RPBE + transition-state theory with r2SCAN vibrations gives copper dialuminide in I4/mcm, No. 140 (off-stoichiometric, +0.2 at.% Cu) (remark: the same calculation in r2SCAN missed its lab check on diffusion in compounds; a lower path may exist) a local Arrhenius slope −kB ∂ln D/∂(1/T) at 300 °C for net-transport, non-tracer D of Cu along c of 1.21 eV, a log₁₀ of the c-axis Cu diffusivity for net mass transport (not the tracer diffusivity) in cm²/s at 100 °C of -18.0, a log₁₀ of the c-axis Cu diffusivity for net mass transport (not the tracer diffusivity) in cm²/s at 300 °C of -12.3 and a log₁₀ of the c-axis Cu diffusivity for net mass transport (not the tracer diffusivity) in cm²/s at 400 °C of -10.7. PBEsol + transition-state theory with r2SCAN vibrations gives copper in Fm-3m, No. 225 (remark: the same calculation in r2SCAN missed its lab check on diffusion in compounds, but not in pure metals) an Arrhenius activation energy of the Cu net-transport diffusion coefficient (not the tracer one) at 300 °C of 2.07 eV, a log10 D_Cu (cm²/s) at 100 °C, net transport, not tracer of -29.3, a log10 D_Cu (cm²/s) at 300 °C, net transport, not tracer of -19.5 and a log10 D_Cu (cm²/s) at 400 °C, net transport, not tracer of -16.8. r2SCAN + transition-state theory with r2SCAN vibrations predicts that Cu3Al in Pmmn (0.2 at.% excess Cu, with the a axis shorter than b) (remark: this method missed its lab check on diffusion in compounds; leaves out a mechanism that could be faster; a lower path may exist) has an Arrhenius activation energy of the a-axis net-transport diffusion coefficient (not the tracer one) of Cu at 300 °C of 2.01 eV, a base-10 logarithm of the net-transport diffusion coefficient of copper along [100], as distinct from its tracer value, in cm²/s at 100 °C of -28.1, a base-10 logarithm of the net-transport diffusion coefficient of copper along [100], as distinct from its tracer value, in cm²/s at 300 °C of -18.6, a base-10 logarithm of the net-transport diffusion coefficient of copper along [100], as distinct from its tracer value, in cm²/s at 400 °C of -16.0, an Arrhenius prefactor of the a-axis net-transport (non-tracer) diffusivity of Cu of 0.1 cm²/s and a Va of D_Cu parallel to the a-axis (net-transport diffusivity, not tracer) of 0.86 atomic volumes. r2SCAN + transition-state theory with r2SCAN vibrations gives AlCu in C2/m, No. 12 (0.2 at.% Cu-rich, unit cell with β = 125°) (remark: this method missed its lab check on diffusion in compounds; leaves out a mechanism that could be faster; a lower path may exist) an Arrhenius activation energy of the a-axis net-transport diffusion coefficient (not the tracer one) of Cu at 300 °C of 2.07 eV, a base-10 logarithm of the net-transport diffusion coefficient of copper along [100], as distinct from its tracer value, in cm²/s at 100 °C of -27.7, a base-10 logarithm of the net-transport diffusion coefficient of copper along [100], as distinct from its tracer value, in cm²/s at 300 °C of -18.0, a base-10 logarithm of the net-transport diffusion coefficient of copper along [100], as distinct from its tracer value, in cm²/s at 400 °C of -15.3, an Arrhenius prefactor of the a-axis net-transport (non-tracer) diffusivity of Cu of 2 cm²/s and a Va of D_Cu parallel to the a-axis (net-transport diffusivity, not tracer) of 0.72 atomic volumes.